Computed values

Within vdW-DF3-opt1, tetragonal Ni₂BaP₂ [I4/mmm] ((001) plane strained biaxially by +2.4%) is found to have a N(E) within ~0.2 eV of E_F of 0.709 states/eV per atom, an energy difference ΔE with respect to the unstrained lattice of 6.473 meV per atom and an average in-plane stress (tensile positive) of 2.582 GPa.
Within DFT-r2SCAN, cubic YK₂O₆I [Fm3̄m] is found to have a volume of 13.9 Å3/atom.
Within PET-OMAD-S (machine-learned potential), tetragonal ordered GaP₀.₅As₀.₂₅Sb₀.₂₅ [I4̄2m] (remark: without LO-TO splitting) is found to have a highest Γ-point phonon frequency of 331 1/cm.
Within PBEsol+SOC, rhombohedral MoMgCl₆ [R3̄] is found to have a magnetization M of 0.25 μB/atom.
orthorhombic Sb₂Se₃ [Pnma] ((010) plane strained biaxially by -3%) was studied in HSE06+D3, where its computed energy gap equals 1.23 eV. In the lab, unstrained Sb2Se3 (orthorhombic, Pnma) shows a band gap of 1.2 eV (0 K, approximate).
Within r²SCAN+rVV10, orthorhombic Ra₄TeSeF₄ [Cmmm] is found to have a volume of 27.4 Å3/atom.
tetragonal ordered AlP₀.₈Sb₀.₂ [I4̄m2] was studied in DFT-HSE06, where its computed energy gap equals 1.33 eV.
monoclinic BiCuO₂ [C2/m] was studied in MACE-MPA-0 (machine-learned potential), where its Voigt–Reuss–Hill shear modulus equals 16.55 GPa, its VRH Young's modulus equals 44.72 GPa, its Hill-averaged Poisson ratio equals 0.351, its longitudinal sound velocity v_l (polycrystalline) equals 3.162 km s⁻¹, its v_t (polycrystal) equals 1.514 km s⁻¹ and its θ_D from the mean sound velocity equals 195.2 K.
Within MACE-MPA-0 (machine-learned potential), orthorhombic InMg₂ [Pmmn] is found to have a K_0 of 37 GPa.
tetragonal CSi₉ [I4̄] was studied in TASK, where its electron band mass equals 0.26 m₀.
Within DFT-HSE06, tetragonal AlIr₂ZrY [I4̄m2] (remark: without LO-TO splitting) is found to have a highest Γ-point phonon frequency of 342 1/cm.
hexagonal CdCaNH [P6₃mc] was studied in DFT-r2SCAN, where its volume equals 15.0 Å3/atom.
Within DFT-PBEsol, trigonal ordered K₀.₅Na₀.₅AgSe [P3̄m1] is found to have a volume of 24.0 Å3/atom.
orthorhombic Si₇C [Amm2] ((010) plane strained biaxially by -3%) was studied in DFT-PBEsol, where its dimensionless electron–phonon coupling λ_el-ph equals 0.286 and its electron MFP at 300 K equals 9.453 nm.
tetragonal Zr₄CN₂ [I4/mmm] was studied in r²SCAN+SOC, where its volume equals 14.2 Å3/atom.
SrTiNiAs2 [I-4m2] was studied in PET-OMat-S (machine-learned potential), where its C44 equals 26.20 GPa, its Hill-averaged Poisson ratio equals 0.308, its longitudinal sound velocity v_l (polycrystalline) equals 4.287 km s⁻¹, its v_t (polycrystal) equals 2.259 km s⁻¹ and its θ_D from the mean sound velocity equals 274.9 K.
rhombohedral ordered Cd₀.₈Hg₀.₂Se₀.₂Te₀.₈ [R3m] was studied in Stillinger-Weber (force field), where its C44 equals 18.27 GPa, its Hill-averaged Poisson ratio equals 0.303, its longitudinal sound velocity v_l (polycrystalline) equals 3.365 km s⁻¹, its v_t (polycrystal) equals 1.789 km s⁻¹ and its θ_D from the mean sound velocity equals 186.3 K.
triclinic HfSrSe₃ [P1̄] (constrained to the BaHfSe₃ lattice) was studied in PET-MAD-S 1.6 (machine-learned potential), where its lowest optical phonon frequency at Γ (imaginary shown as negative) equals 32.60 1/cm.
tetragonal Co₂LuGe₂ [I4/mmm] (-1.5% uniaxial deformation along [001]) was studied in DFT-r2SCAN (remark: without LO-TO splitting), where its highest Γ-point phonon frequency equals 317 1/cm.
tetragonal HfSr₂Se₄ [I4/mmm] was studied in OFR2, where its hole effective mass (harmonic mean over directions) equals 0.666 m₀.
Within PBEsol+SOC, HfTaN2 [P63/mmc] is found to have a computed energy gap of 0.00 eV.
tetragonal CaLi₂OS [P4/mmm] was studied in HSE12s, where its volume equals 14.4 Å3/atom.
Within DFT-PBEsol, tetragonal AlMgBa₄ [P4/mmm] is found to have a K_0 of 14 GPa.
rhombohedral TaCuO₃ [R3̄c] was studied in SevenNet-l3i5+D3(BJ) (machine-learned potential), where its Voigt–Reuss–Hill shear modulus equals 53.43 GPa, its VRH Young's modulus equals 148.3 GPa, its C11 equals 322.5 GPa, its C12 equals 198.4 GPa, its C13 equals 176.3 GPa and its C33 equals 257.2 GPa.